Relaxed structures from a DFT study of SiH3 adsorbed on Si-terminated C54-TiSi2(111) precovered with 3.9 (Cp) per nm²

They can include metastable forms and reference structures, such as a clean host or a free molecule. Learned potentials proposed many of the starting structures, and made any amorphous part.

A slab (C35H38Si65Ti32), relaxed in rev-vdW-DF2 with the first 40 atoms held:
170
Lattice="13.9682 0 0 -5.9337 13.0041 0 0 0 25" pbc="T T F"
Si 10.981 0.555 6
Si 1.509 2.181 6
Si 6.006 3.806 6
Si 10.502 5.432 6
Si 1.03 7.057 6
Si 5.526 8.683 6
Si -3.946 10.308 6
Si 0.551 11.934 6
Si 8.08 1.548 6.934
Si -1.392 3.174 6.934
Si 3.104 4.799 6.934
Si 7.601 6.425 6.934
Si -1.871 8.05 6.934
Si 2.625 9.676 6.934
Si 7.122 11.301 6.934
Si -2.35 12.927 6.934
Ti 13.449 0.798 7.256
Ti 3.977 2.423 7.256
Ti 8.473 4.049 7.256
Ti -0.999 5.674 7.256
Ti 3.498 7.3 7.256
Ti 7.994 8.925 7.256
Ti -1.478 10.551 7.256
Ti 3.019 12.176 7.256
Ti 6.051 0.165 8.19
Ti 10.548 1.791 8.19
Ti 1.076 3.416 8.19
Ti 5.572 5.042 8.19
Ti 10.068 6.667 8.19
Ti 0.597 8.293 8.19
Ti 5.093 9.918 8.19
Ti -4.379 11.544 8.19
Si 1.948 1.04 8.512
Si 6.445 2.666 8.512
Si 10.941 4.291 8.512
Si 1.469 5.917 8.512
Si 5.965 7.542 8.512
Si -3.506 9.168 8.512
Si 0.99 10.793 8.512
Si 5.486 12.419 8.512
Si 8.035 5.314 9.443
Si -1.463 6.964 9.447
Si 8.518 0.466 9.456
Si 13.006 2.105 9.456
Si 3.53 3.725 9.451
Si 3.039 8.575 9.451
Si 7.505 10.24 9.489
Si -1.928 11.842 9.455
Si 8.85 2.919 9.707
Si -0.622 4.551 9.726
Si 3.887 6.174 9.711
Si 8.36 7.757 9.701
Si -1.111 9.428 9.73
Si 4.342 1.318 9.752
Si 3.394 11.048 9.75
Si 7.901 12.692 9.767
Si 5.949 3.924 10.549
Si -4.011 10.432 10.544
Si 0.534 12.059 10.513
Si 10.963 0.668 10.571
Si 1.473 2.313 10.573
Si 10.424 5.55 10.59
Si 0.918 7.15 10.586
Si 5.473 8.794 10.656
Ti 6.378 6.38 11.122
Ti 1.34 9.629 11.098
Ti -3.588 12.915 11.141
Ti 6.824 1.543 11.16
Ti 11.327 3.154 11.166
Ti 1.862 4.787 11.168
Ti -3.114 8.038 11.153
Ti 5.877 11.299 11.41
Ti 8.403 4.122 11.869
Ti -1.11 5.749 11.897
Ti 3.328 7.342 11.855
Ti 7.912 8.932 11.893
Ti -1.59 10.578 11.949
Ti 13.398 0.868 12.03
Ti 3.917 2.49 12.046
Ti 2.935 12.249 11.982
Si 4.744 0.122 12.168
Si 9.284 1.773 12.152
Si -0.182 3.41 12.186
Si 4.351 5.01 12.193
Si 3.79 9.792 12.205
Si 8.462 11.515 12.203
Si 8.871 6.584 12.275
Si -0.631 8.205 12.255
Si 0.599 11.644 12.821
Si 6.171 3.558 13.033
Si -3.903 9.846 13
Si 11.048 0.316 13.056
Si 1.592 1.98 13.081
Si 10.606 5.042 13.137
Si 1.169 6.829 13.18
Si 5.355 7.844 13.342
H 5.705 11.361 13.259
Si 6.465 9.895 13.625
H 7.998 9.028 13.686
H 12.96 1.157 14.244
H 2.344 12.963 14.166
C -0.027 0.941 14.707
H 2.08 4.355 14.731
H -2.118 11.655 14.691
C 3.215 12.51 14.653
H 3.669 3.232 14.771
H 7.51 5.931 14.786
C -2.277 10.593 14.846
C 4.573 2.634 14.852
C 10.371 0.263 14.987
H 3.793 0.583 14.956
C 4.647 1.25 15.001
C 5.92 3.181 15.04
H 4.811 6.116 14.974
H -0.235 9.782 15.033
C -3.599 9.953 14.973
H 6.659 10.303 15.041
H 10.302 1.35 15.134
C 0.921 1.99 15.097
H -1.004 4.277 15.139
C 10.774 4.899 15.122
H -0.076 5.947 15.075
C 0.97 6.294 15.09
C 5.51 6.959 15.103
C -1.311 9.622 15.074
H 0.618 3.038 15.152
H 10.877 5.979 15.325
H 2.479 10.528 15.303
H 7.845 11.831 15.317
C 5.988 0.897 15.354
C 6.751 2.046 15.399
C 1.952 5.222 15.374
C 6.915 6.6 15.406
C -1.966 8.389 15.405
C -3.328 8.583 15.369
H -4.463 10.493 15.364
C 3.227 11.32 15.366
C -5.621 12.79 15.41
C 11.961 4.105 15.518
H 6.082 4.168 15.488
H 9.861 7.845 15.544
H 7.814 2.111 15.622
H -1.463 7.454 15.635
H 0.406 12.89 15.555
C 9.661 4.274 15.877
H 8.634 4.629 15.874
C 5.1 12.472 16.004
C 1.747 1.416 16.125
C 1.214 7.292 16.163
C 5.137 7.905 16.178
C 4.383 11.31 16.206
C 1.398 0.081 16.279
H 0.636 8.199 16.315
H 4.152 8.353 16.26
C 11.582 3.125 16.384
C 2.69 5.563 16.468
C 7.317 7.287 16.516
H 6.009 12.765 16.523
C 10.153 3.236 16.615
H 2.505 1.954 16.688
H 12.238 2.377 16.83
H 3.512 4.989 16.899
H 4.659 10.508 16.886
C 2.215 6.838 16.968
H 8.3 7.237 16.985
C 6.215 8.099 16.992
H -4.06 12.379 16.959
H 9.578 2.593 17.282
H 2.601 7.341 17.855
H 6.26 8.76 17.858

A slab (C35H38Si65Ti32), relaxed in rev-vdW-DF2 with the first 40 atoms held:
170
Lattice="13.9682 0 0 -5.9337 13.0041 0 0 0 25" pbc="T T F"
Si 10.981 0.555 6
Si 1.509 2.181 6
Si 6.006 3.806 6
Si 10.502 5.432 6
Si 1.03 7.057 6
Si 5.526 8.683 6
Si -3.946 10.308 6
Si 0.551 11.934 6
Si 8.08 1.548 6.934
Si -1.392 3.174 6.934
Si 3.104 4.799 6.934
Si 7.601 6.425 6.934
Si -1.871 8.05 6.934
Si 2.625 9.676 6.934
Si 7.122 11.301 6.934
Si -2.35 12.927 6.934
Ti 13.449 0.798 7.256
Ti 3.977 2.423 7.256
Ti 8.473 4.049 7.256
Ti -0.999 5.674 7.256
Ti 3.498 7.3 7.256
Ti 7.994 8.925 7.256
Ti -1.478 10.551 7.256
Ti 3.019 12.176 7.256
Ti 6.051 0.165 8.19
Ti 10.548 1.791 8.19
Ti 1.076 3.416 8.19
Ti 5.572 5.042 8.19
Ti 10.068 6.667 8.19
Ti 0.597 8.293 8.19
Ti 5.093 9.918 8.19
Ti -4.379 11.544 8.19
Si 1.948 1.04 8.512
Si 6.445 2.666 8.512
Si 10.941 4.291 8.512
Si 1.469 5.917 8.512
Si 5.965 7.542 8.512
Si -3.506 9.168 8.512
Si 0.99 10.793 8.512
Si 5.486 12.419 8.512
Si 8.498 0.463 9.447
Si 8.048 5.301 9.448
Si -1.948 11.847 9.439
Si 12.984 2.086 9.461
Si 3.523 3.713 9.458
Si -1.468 6.958 9.451
Si 3.051 8.574 9.45
Si 7.513 10.219 9.478
Si 8.856 2.913 9.724
Si -0.624 4.543 9.733
Si 3.864 6.181 9.716
Si 8.341 7.75 9.674
Si -1.129 9.432 9.747
Si 3.385 11.042 9.72
Si 7.903 12.665 9.748
Si 4.347 1.303 9.751
Si 5.929 3.896 10.52
Si -4.011 10.444 10.54
Si 0.499 12.079 10.539
Si 10.913 0.657 10.59
Si 1.458 2.305 10.569
Si 10.443 5.542 10.583
Si 0.912 7.152 10.592
Si 5.462 8.746 10.765
Ti 6.827 1.54 11.134
Ti 1.839 4.779 11.142
Ti 6.366 6.354 11.114
Ti -3.123 8.037 11.144
Ti 1.303 9.657 11.059
Ti 11.334 3.152 11.197
Ti -3.568 12.932 11.173
Ti 5.887 11.268 11.404
Ti 7.985 8.976 11.821
Ti 13.398 0.856 11.925
Ti 8.448 4.136 11.885
Ti -1.115 5.713 11.916
Ti 3.286 7.389 11.871
Ti 2.942 12.284 11.898
Ti 3.91 2.527 11.978
Ti -1.518 10.59 12.028
Si 4.82 0.157 12.222
Si 9.283 1.774 12.213
Si -0.151 3.361 12.229
Si 4.237 5.097 12.198
Si 8.844 6.621 12.213
Si 3.684 9.853 12.171
Si 8.428 11.53 12.238
Si -0.606 8.174 12.268
Si 6.153 3.799 12.857
Si 0.684 11.626 12.892
Si 11.072 0.199 13.049
Si 1.62 1.837 13.026
Si -3.877 9.92 12.957
Si 10.597 5.137 13.156
Si 1.12 6.668 13.179
H 5.754 11.309 13.25
H 7.782 8.74 13.608
Si 4.811 8.107 13.738
Si 6.461 9.788 13.668
H 3.051 12.182 13.924
C 1.982 12.029 14.318
H 3.328 3.893 14.526
H -2.036 11.636 14.556
C -2.266 10.583 14.689
H -0.677 1.628 14.841
C 3.288 2.837 14.778
H 2.166 9.824 14.841
H 7.448 1.176 14.855
C -1.366 9.532 14.896
H -0.284 9.607 14.861
C -3.623 10.062 14.944
C 11.292 0.551 14.963
H 10.647 1.45 14.992
C 2.039 2.071 14.988
H -0.26 4.254 15.034
H 2.131 5.454 14.961
H 6.896 10.387 14.968
C 4.357 2.033 15.132
H 5.408 2.315 15.097
C 1.183 6.014 15.068
H 8.388 6.111 15.098
C 7.467 0.135 15.178
C 10.405 5.079 15.156
H 6.243 5.862 15.203
C 1.891 10.823 15.18
C 12.699 0.855 15.329
C -2.1 8.374 15.289
H -4.447 10.689 15.296
H 1.169 2.583 15.417
C 8.962 5.245 15.416
H 11.064 5.906 15.446
C -3.443 8.689 15.359
C 0.076 5.153 15.549
H -1.648 7.406 15.476
C 2.478 0.799 15.553
C 3.851 0.785 15.625
H 3.744 6.751 15.557
C 4.62 7.405 15.579
H 9.709 8.015 15.614
C 10.734 3.77 15.749
C 5.946 6.771 15.724
H 11.734 3.346 15.792
H -4.122 12.985 15.814
C 4.943 12.521 15.934
C 8.486 4.12 16.03
H 3.953 12.076 15.995
H -1.461 12.975 15.988
C 1.255 7.097 16.081
H 1.963 7.921 16.057
C 9.589 3.21 16.25
H 7.451 3.934 16.317
C 13.053 0.079 16.398
C 1.393 11.2 16.4
C 1.184 12.629 16.401
C 4.64 8.545 16.508
C 6.685 7.515 16.613
H 9.51 2.242 16.746
C -0.431 5.676 16.704
H 3.818 9.241 16.663
C 5.989 12.266 16.775
H 0.039 0.096 16.922
H 7.71 7.313 16.921
C 0.299 6.886 17.029
C 5.879 8.602 17.095
H 6.735 0.198 17.245
H 1.169 10.532 17.231
H -1.257 5.268 17.286
H 5.976 11.573 17.614
H 6.219 9.357 17.802
H 0.097 7.526 17.888

A slab (C35H38Si65Ti32), relaxed in rev-vdW-DF2 with the first 40 atoms held:
170
Lattice="13.9682 0 0 -5.9337 13.0041 0 0 0 25" pbc="T T F"
Si 10.981 0.555 6
Si 1.509 2.181 6
Si 6.006 3.806 6
Si 10.502 5.432 6
Si 1.03 7.057 6
Si 5.526 8.683 6
Si -3.946 10.308 6
Si 0.551 11.934 6
Si 8.08 1.548 6.934
Si -1.392 3.174 6.934
Si 3.104 4.799 6.934
Si 7.601 6.425 6.934
Si -1.871 8.05 6.934
Si 2.625 9.676 6.934
Si 7.122 11.301 6.934
Si -2.35 12.927 6.934
Ti 13.449 0.798 7.256
Ti 3.977 2.423 7.256
Ti 8.473 4.049 7.256
Ti -0.999 5.674 7.256
Ti 3.498 7.3 7.256
Ti 7.994 8.925 7.256
Ti -1.478 10.551 7.256
Ti 3.019 12.176 7.256
Ti 6.051 0.165 8.19
Ti 10.548 1.791 8.19
Ti 1.076 3.416 8.19
Ti 5.572 5.042 8.19
Ti 10.068 6.667 8.19
Ti 0.597 8.293 8.19
Ti 5.093 9.918 8.19
Ti -4.379 11.544 8.19
Si 1.948 1.04 8.512
Si 6.445 2.666 8.512
Si 10.941 4.291 8.512
Si 1.469 5.917 8.512
Si 5.965 7.542 8.512
Si -3.506 9.168 8.512
Si 0.99 10.793 8.512
Si 5.486 12.419 8.512
Si 8.492 0.459 9.45
Si 3.518 3.723 9.444
Si 8.052 5.306 9.433
Si -1.479 6.958 9.448
Si -1.952 11.844 9.443
Si 12.99 2.086 9.463
Si 3.054 8.593 9.467
Si 7.507 10.216 9.487
Si 4.335 1.313 9.715
Si 8.848 2.914 9.706
Si -0.627 4.549 9.73
Si 3.869 6.176 9.737
Si 8.345 7.773 9.72
Si -1.127 9.426 9.745
Si 7.89 12.671 9.748
Si 3.39 11.053 9.767
Si 5.941 3.887 10.538
Si 0.492 12.059 10.525
Si 10.936 0.668 10.559
Si 1.449 2.309 10.551
Si 10.434 5.536 10.589
Si 0.982 7.176 10.559
Si -4.018 10.42 10.559
Si 5.438 8.784 10.659
Ti 6.821 1.508 11.143
Ti 1.858 4.778 11.149
Ti 6.374 6.368 11.075
Ti 1.311 9.679 11.136
Ti -3.617 12.927 11.119
Ti 11.34 3.155 11.205
Ti -3.134 8.021 11.171
Ti 5.889 11.311 11.38
Ti 3.945 2.525 11.95
Ti 8.449 4.14 11.862
Ti -1.097 5.723 11.907
Ti 3.437 7.39 11.941
Ti 7.834 8.952 11.893
Ti 13.455 0.864 11.97
Ti -1.592 10.591 12.002
Ti 2.893 12.302 11.986
Si 4.764 0.117 12.107
Si 3.753 9.891 12.148
Si 9.271 1.797 12.155
Si -0.149 3.384 12.239
Si 4.281 5.043 12.182
Si 8.835 6.601 12.237
Si -0.684 8.231 12.206
Si 8.425 11.487 12.198
Si 6.195 3.712 12.888
Si 1.1 6.768 12.926
Si 11.069 0.368 12.997
Si 1.696 1.952 12.997
Si -3.942 9.857 12.991
Si 0.587 11.716 12.974
Si 10.622 5.12 13.142
H 5.919 11.561 13.235
Si 5.756 7.675 13.252
Si 6.148 10.008 13.806
H 3.479 7.303 13.993
H 4.539 1.666 14.157
H -0.425 1.604 14.341
C 2.394 7.265 14.347
H -2.006 11.646 14.501
H 3.209 11.787 14.518
H 4.949 10.084 14.718
H 7.305 10.237 14.741
C -2.263 10.606 14.692
C 2.333 12.405 14.744
H 2.266 0.447 14.838
C 13.006 0.784 14.823
C 3.731 2.113 14.75
H 7.777 5.703 14.847
H -0.315 9.532 14.805
H 2.19 9.453 14.791
C 11.534 0.744 14.915
C 2.378 1.538 14.894
H 9.043 1.474 14.95
H 2.204 5.069 14.911
H 5.122 5.94 14.863
C -1.389 9.537 14.93
H 11.047 1.725 15.023
C 5.801 6.794 15.042
C -3.622 10.123 14.981
C 0.989 11.862 15
C 8.233 0.758 15.052
C 10.702 5.105 15.136
C 1.99 8.437 15.121
C 2.015 6.104 15.183
H -1.001 5.358 15.328
H 10.368 6.149 15.272
H -4.441 10.772 15.298
C 7.172 6.391 15.431
C -2.135 8.422 15.403
H 0.853 10.853 15.39
C 6.939 1.094 15.533
C -3.471 8.773 15.468
C 0.221 12.958 15.542
C -1.898 4.824 15.64
H -1.706 7.454 15.649
C 3.865 3.147 15.653
H 8.764 4.055 15.737
C 7.591 12.829 15.667
H 6.626 2.089 15.845
H 4.734 3.797 15.761
C 9.846 4.119 15.837
H 9.657 8.149 15.764
H -5.324 12.613 15.829
C 5.322 12.735 15.935
H -0.806 12.888 15.895
C 1.779 2.269 16.005
C 5.363 7.693 16.143
H 4.374 8.143 16.213
C 1.385 6.579 16.313
C 1.387 8.014 16.282
H 4.335 12.473 16.305
H 0.788 2.084 16.407
C 2.67 3.226 16.438
C 6.511 12.193 16.36
C 12.012 3.778 16.514
C 10.632 3.348 16.646
C 7.507 7.018 16.597
H -1.111 3.326 17.032
C 6.388 7.832 17.032
H 0.944 5.969 17.101
H 8.446 6.906 17.139
H 0.959 8.656 17.053
H 6.621 11.396 17.095
H 2.499 3.942 17.24
H 10.289 2.539 17.29
H 6.371 8.438 17.938

A slab (C35H38Si65Ti32), relaxed in rev-vdW-DF2 with the first 40 atoms held:
170
Lattice="13.9682 0 0 -5.9337 13.0041 0 0 0 25" pbc="T T F"
Si 10.981 0.555 6
Si 1.509 2.181 6
Si 6.006 3.806 6
Si 10.502 5.432 6
Si 1.03 7.057 6
Si 5.526 8.683 6
Si -3.946 10.308 6
Si 0.551 11.934 6
Si 8.08 1.548 6.934
Si -1.392 3.174 6.934
Si 3.104 4.799 6.934
Si 7.601 6.425 6.934
Si -1.871 8.05 6.934
Si 2.625 9.676 6.934
Si 7.122 11.301 6.934
Si -2.35 12.927 6.934
Ti 13.449 0.798 7.256
Ti 3.977 2.423 7.256
Ti 8.473 4.049 7.256
Ti -0.999 5.674 7.256
Ti 3.498 7.3 7.256
Ti 7.994 8.925 7.256
Ti -1.478 10.551 7.256
Ti 3.019 12.176 7.256
Ti 6.051 0.165 8.19
Ti 10.548 1.791 8.19
Ti 1.076 3.416 8.19
Ti 5.572 5.042 8.19
Ti 10.068 6.667 8.19
Ti 0.597 8.293 8.19
Ti 5.093 9.918 8.19
Ti -4.379 11.544 8.19
Si 1.948 1.04 8.512
Si 6.445 2.666 8.512
Si 10.941 4.291 8.512
Si 1.469 5.917 8.512
Si 5.965 7.542 8.512
Si -3.506 9.168 8.512
Si 0.99 10.793 8.512
Si 5.486 12.419 8.512
Si 8.497 0.465 9.445
Si 8.046 5.302 9.449
Si -1.466 6.961 9.45
Si -1.944 11.844 9.437
Si 12.986 2.083 9.463
Si 3.518 3.714 9.459
Si 3.053 8.572 9.45
Si 7.506 10.225 9.481
Si 4.343 1.304 9.748
Si 8.856 2.917 9.723
Si -0.623 4.538 9.736
Si 3.867 6.18 9.718
Si 8.342 7.748 9.673
Si -1.126 9.43 9.745
Si 3.384 11.038 9.721
Si 7.907 12.669 9.753
Si 5.922 3.898 10.513
Si -4.012 10.439 10.54
Si 0.504 12.073 10.549
Si 10.914 0.655 10.581
Si 1.465 2.311 10.584
Si 10.437 5.537 10.588
Si 0.919 7.149 10.589
Si 5.469 8.755 10.758
Ti 6.823 1.54 11.124
Ti 1.84 4.787 11.149
Ti 6.36 6.357 11.115
Ti -3.128 8.03 11.136
Ti 1.307 9.647 11.067
Ti 11.335 3.145 11.202
Ti -3.566 12.924 11.161
Ti 5.884 11.278 11.431
Ti 7.985 8.97 11.82
Ti 13.389 0.85 11.941
Ti 8.457 4.136 11.892
Ti -1.108 5.716 11.907
Ti 3.295 7.383 11.871
Ti 2.936 12.275 11.898
Ti 3.902 2.516 11.991
Ti -1.528 10.594 12.023
Si 4.83 0.15 12.211
Si 9.266 1.772 12.189
Si -0.126 3.358 12.244
Si 4.234 5.088 12.216
Si 8.836 6.616 12.235
Si -0.634 8.186 12.226
Si 3.696 9.846 12.169
Si 8.433 11.521 12.229
Si 6.151 3.789 12.839
Si 0.686 11.596 12.911
Si 11.042 0.26 13.043
Si 1.621 1.743 13.033
Si -3.878 9.885 12.957
Si 10.621 5.16 13.165
Si 1.133 6.779 13.198
H 5.758 11.283 13.288
H 7.819 8.741 13.603
Si 4.869 8.074 13.699
Si 6.485 9.785 13.672
H 3.07 12.148 13.911
C 2.003 12.002 14.321
H 3.195 3.805 14.537
H -1.957 11.546 14.452
C 3.256 2.736 14.723
C -2.261 10.534 14.711
H 7.481 1.155 14.843
H 13.051 1.979 14.788
H 0.758 4.149 14.908
H -0.527 6.468 14.918
H 2.225 9.804 14.88
C -3.658 10.124 14.946
C 11.2 0.679 14.966
H 10.461 1.496 15.023
C 2.076 1.874 14.991
C 4.397 1.997 15.01
H 5.421 2.361 14.959
H 6.297 5.742 15.016
H 6.932 10.343 14.984
H 8.121 4.546 15.054
C 10.323 5.125 15.144
C 0.556 6.379 15.093
C -1.441 9.48 15.111
H -0.357 9.486 15.051
C 7.522 0.121 15.183
C 12.604 1.087 15.224
H -4.46 10.828 15.19
C 1.949 10.807 15.204
H 10.212 6.217 15.257
H 3.795 6.667 15.444
C 2.634 0.632 15.508
C 4.005 0.712 15.51
H 1.19 2.292 15.478
C 9.107 4.343 15.468
C 1.019 5.036 15.477
C 4.697 7.286 15.499
C 6.016 6.627 15.585
C -2.257 8.439 15.644
C -3.584 8.824 15.564
H -3.888 12.776 15.813
H -1.235 12.945 15.833
H 9.513 8.256 15.885
C 5.035 12.551 15.878
C 11.383 4.514 15.975
H -1.549 4.846 16.015
H 4.096 12.01 15.983
C 1.099 7.266 16.146
H -1.894 7.503 16.061
C 13.136 0.243 16.164
H 0.925 8.337 16.211
C 9.44 3.356 16.354
C 1.505 11.205 16.439
C 1.293 12.634 16.427
C 6.789 7.319 16.486
C 4.758 8.383 16.474
H 0.17 0.292 16.582
C 1.8 5.13 16.595
C 6.191 12.303 16.569
C 10.849 3.469 16.673
H 3.941 9.074 16.677
H 8.765 2.604 16.764
H 7.815 7.073 16.76
C 1.838 6.515 17.016
C 6.012 8.4 17.033
H 2.317 4.309 17.093
H 6.875 0.214 17.277
H 11.391 2.808 17.349
H 1.329 10.556 17.296
H 6.333 11.517 17.309
H 6.377 9.121 17.764
H 2.39 6.889 17.877

A slab (C35H35Si64Ti32), relaxed in rev-vdW-DF2 with the first 40 atoms held:
166
Lattice="13.9682 0 0 -5.9337 13.0041 0 0 0 25" pbc="T T F"
Si 10.981 0.555 6
Si 1.509 2.181 6
Si 6.006 3.806 6
Si 10.502 5.432 6
Si 1.03 7.057 6
Si 5.526 8.683 6
Si -3.946 10.308 6
Si 0.551 11.934 6
Si 8.08 1.548 6.934
Si -1.392 3.174 6.934
Si 3.104 4.799 6.934
Si 7.601 6.425 6.934
Si -1.871 8.05 6.934
Si 2.625 9.676 6.934
Si 7.122 11.301 6.934
Si -2.35 12.927 6.934
Ti 13.449 0.798 7.256
Ti 3.977 2.423 7.256
Ti 8.473 4.049 7.256
Ti -0.999 5.674 7.256
Ti 3.498 7.3 7.256
Ti 7.994 8.925 7.256
Ti -1.478 10.551 7.256
Ti 3.019 12.176 7.256
Ti 6.051 0.165 8.19
Ti 10.548 1.791 8.19
Ti 1.076 3.416 8.19
Ti 5.572 5.042 8.19
Ti 10.068 6.667 8.19
Ti 0.597 8.293 8.19
Ti 5.093 9.918 8.19
Ti -4.379 11.544 8.19
Si 1.948 1.04 8.512
Si 6.445 2.666 8.512
Si 10.941 4.291 8.512
Si 1.469 5.917 8.512
Si 5.965 7.542 8.512
Si -3.506 9.168 8.512
Si 0.99 10.793 8.512
Si 5.486 12.419 8.512
Si 8.492 0.459 9.442
Si 3.522 3.713 9.45
Si 8.047 5.324 9.446
Si 3.036 8.592 9.443
Si -1.966 11.847 9.447
Si 12.981 2.088 9.454
Si -1.46 6.965 9.459
Si 7.533 10.211 9.454
Si 8.848 2.912 9.714
Si -0.624 4.544 9.729
Si 3.857 6.194 9.732
Si 8.358 7.789 9.717
Si 3.381 11.035 9.711
Si 7.878 12.682 9.739
Si 4.349 1.3 9.754
Si -1.11 9.43 9.769
Si 10.896 0.691 10.532
Si 5.973 3.909 10.516
Si 0.489 12.056 10.534
Si 1.473 2.287 10.576
Si 10.439 5.54 10.582
Si 0.979 7.165 10.61
Si 5.454 8.785 10.597
Si -3.996 10.41 10.567
Ti 6.823 1.52 11.133
Ti 1.845 4.763 11.127
Ti 6.369 6.388 11.117
Ti 1.358 9.659 11.119
Ti 5.843 11.297 11.119
Ti 11.33 3.151 11.195
Ti -3.113 8.021 11.192
Ti -3.606 12.898 11.202
Ti 8.442 4.14 11.864
Ti -1.111 5.706 11.917
Ti 7.841 8.951 11.891
Ti 2.968 12.255 11.892
Ti 13.389 0.829 12.011
Ti 3.915 2.501 11.988
Ti 3.382 7.38 12.008
Si 4.281 5.033 12.091
Ti -1.542 10.57 12.058
Si 4.793 0.134 12.224
Si 9.27 1.781 12.226
Si -0.129 3.354 12.2
Si 8.832 6.619 12.22
Si 3.849 9.878 12.177
Si 8.323 11.439 12.175
Si -0.582 8.168 12.275
Si 6.176 3.698 12.849
Si 11.041 0.28 12.949
Si 0.681 11.677 12.893
Si -3.944 9.913 13
Si 1.644 1.852 13.051
Si 5.625 8.338 13.088
Si 10.583 5.162 13.158
Si 1.123 6.616 13.175
H 3.066 12.094 13.941
H 3.558 7.104 14.184
H 3.475 3.8 14.347
C 1.995 12.053 14.332
H 13.163 1.737 14.591
C 4.566 7.458 14.558
H -1.969 11.607 14.612
C 12.798 0.718 14.701
C 3.36 2.771 14.678
C -2.214 10.553 14.72
H -5.269 12.497 14.743
H 7.645 1.249 14.797
H 5.649 5.478 14.818
H -0.402 4.303 14.93
H 2.128 5.24 14.868
C -1.328 9.487 14.901
H -0.247 9.549 14.855
H 1.949 9.854 14.932
C 7.624 12.558 14.868
C 11.395 0.363 14.968
H 5.449 2.092 14.961
C 1.241 5.877 15.037
C -3.572 10.048 14.989
C 4.383 1.918 15.085
C 2.068 2.153 15.053
C 7.575 0.222 15.154
C 10.351 5.077 15.162
H 8.354 6.179 15.192
C 5.41 6.458 15.227
C 1.787 10.888 15.232
H 10.66 1.09 15.317
C -2.071 8.337 15.306
H 3.97 9.513 15.316
C 6.765 11.497 15.284
H 1.241 2.782 15.405
C 8.914 5.279 15.439
C -3.406 8.671 15.403
H -4.358 10.688 15.398
C 5.476 11.989 15.388
C 0.046 5.125 15.489
H 11.041 5.865 15.485
H -1.625 7.363 15.486
C 4.537 8.605 15.489
H 7.064 10.463 15.451
H 11.624 3.264 15.685
C 10.637 3.721 15.674
H 9.743 8.009 15.679
H 4.59 11.437 15.693
C 3.805 0.811 15.779
C 2.434 0.957 15.792
C 8.403 4.131 15.981
C 9.474 3.171 16.14
C 1.451 6.891 16.1
H 2.283 7.592 16.131
H 4.37 0.001 16.237
H 1.73 0.304 16.3
H 7.361 3.961 16.256
C 5.887 6.998 16.396
C 1.32 11.348 16.434
C 1.242 12.79 16.389
H 9.355 2.181 16.579
C 5.351 8.322 16.557
C -0.397 5.657 16.667
C 0.472 6.754 17.042
H 6.581 6.513 17.082
H 6.838 0.419 17.209
H -1.267 5.324 17.233
H 1.03 10.727 17.282
H 5.574 8.998 17.383
H 0.357 7.362 17.939
